Calculated properties

Hf3NbC3N (space group Amm2) by AM05 (remark: doubtful: it includes the strain energy of another functional's geometry) → formation energy -1.21 eV per atom
In2Ni3As (space group R-3m) by DFT (PBEsol) → formation energy -0.16 eV per atom
MgHg3S2Se2 (space group R3m) by PET-MAD-S 1.6 (machine-learned potential) → formation energy -0.43 eV per atom
Ta6PdPt (space group Pm-3) by HSE06 hybrid DFT → formation energy -0.36 eV per atom
Au2InSb (space group P4/mmm) by optB88-vdW → formation energy 0.00 eV per atom
Sr2BiNbO6 (space group C2/m) by r2SCAN meta-GGA → formation energy -2.73 eV per atom
TiSHBr (space group R3m) by rVV10 → formation energy -1.07 eV per atom
Ga2Al4P3As3 (space group Cm) by r2SCAN meta-GGA → formation energy -0.62 eV per atom
Ti4PtS10 (space group C2/m) by rev-vdW-DF2 → formation energy -1.25 eV per atom
LaIr2Sn2 (space group I4/mmm) by SevenNet-l3i5 (machine-learned potential) (remark: doubtful: it relaxed to a cell whose proportions differ from the given one's by over 8%) → formation energy -0.51 eV per atom
Cr2Fe (space group Cmcm) by PET-OMat-S (machine-learned potential) → formation energy 0.10 eV per atom
CuAgAl2S3Te (space group P1), P1 order with 50% unlike pairs by HSE06 hybrid DFT → formation energy -0.72 eV per atom